Task: estimate the PET-OMat-S (machine-learned potential) result for Sc2Pb3Ge (space group Pm).
Answer: compression modulus 55 GPa

Q: What does DFT (r2SCAN) give for monoclinic ScAlO₃ (scandium aluminate) (space group P2₁/m)?
A: The compression modulus is 160 GPa.
In the lab, ScAlO3 (GdFeO3-type perovskite, Pnma) shows a bulk modulus of 218 GPa (isothermal, from high-pressure compression).

Task: estimate the SevenNet-0 (machine-learned potential) result for cubic CaMnF₆ (space group Fm3̄m).
Answer: compression modulus 57 GPa

Task: estimate the DFT (r2SCAN) result for hexagonal NbB₂ (niobium diboride) (space group P6/mmm) (in the WB₂ lattice).
Answer: compression modulus 362 GPa

Q: What does PET-OMat-S+D3(BJ) (machine-learned potential) give for Sr3PbS4 (space group P4/mmm)?
A: The compression modulus is 53 GPa.

Task: estimate the SevenNet-l3i5 (machine-learned potential) result for Ba3ZnAs2O (space group P4/mmm).
Answer: compression modulus 25 GPa

Q: What does PET-OMat-S (machine-learned potential) give for orthorhombic Co₆PdCu (space group Pmm2)?
A: The compression modulus is 177 GPa.

Q: What does SevenNet-l3i5 (machine-learned potential) give for La3Mg4Y (space group P4/mmm) (on the lattice of Sr3Mg4Y)?
A: The compression modulus is 25 GPa.

Task: estimate the DFT (LDA) result for hexagonal W₃Te₄ (space group P6₃/m).
Answer: compression modulus 75 GPa

Task: estimate the MACE-MPA-0 (machine-learned potential) result for La2Rh4FeAs3 (space group P-4m2).
Answer: compression modulus 130 GPa

Q: What does PET-OMat-S (machine-learned potential) give for orthorhombic VMoSi (space group Pnma)?
A: The compression modulus is 197 GPa.

Q: What does DFT-PBEsol give for monoclinic CuInSeS (space group C2) (P1 ordered phase, 50% dissimilar pairs)?
A: The compression modulus is 65 GPa.